DFT results

Within r2SCAN+rVV10, triclinic C$_{30}$H$_{38}$N$_{6}$O$_{4}$ (space group P-1, triclinic) is found to have a VB1–VB2 splitting of 1.25 eV.

Within r2SCAN+rVV10, orthorhombic Na$_{2}$LiGaBr$_{4}$ (space group Imma, orthorhombic) is found to have a VB1–VB2 splitting of 0.00 eV.

Ba2Y2O5 (space group C2/m) was studied in r2SCAN, where its VB1–VB2 splitting equals 0.37 eV.

triclinic C$_{13}$H$_{22}$N$_{2}$O$_{2}$ (space group P-1, triclinic) was studied in r2SCAN+rVV10, where its VB1–VB2 splitting equals 0.00 eV.

Within r2SCAN, KAg2SbS3 (space group P-1) is found to have a VB1–VB2 splitting of 0.16 eV.

tetragonal CsAuS$_{2}$ (space group P4/mbm, tetragonal) was studied in r2SCAN+rVV10, where its VB1–VB2 splitting equals 0.00 eV.

HgZnS2 (space group I-42d) was studied in r2SCAN, where its VB1–VB2 splitting equals 0.00 eV.

Within r2SCAN, monoclinic NaSr$_{2}$GaP$_{3}$ (space group C2/m, monoclinic) is found to have a VB1–VB2 splitting of 0.19 eV.

Within r2SCAN, rhombohedral K$_{2}$LiSnF$_{6}$ (space group R-3m, rhombohedral) is found to have a VB1–VB2 splitting of 2.92 eV.

Within r2SCAN, Ca5Ga2P6 (space group Pbam) is found to have a VB1–VB2 splitting of 0.00 eV.

Within r2SCAN+rVV10, monoclinic ReSbO$_{2}$F$_{8}$ (space group P2$_{1}$/c, monoclinic) is found to have a VB1–VB2 splitting of 0.00 eV.

monoclinic ordered CsI$_{0.6}$Br$_{0.4}$ (space group C2/m, monoclinic) was studied in r2SCAN+rVV10, where its VB1–VB2 splitting equals 0.00 eV.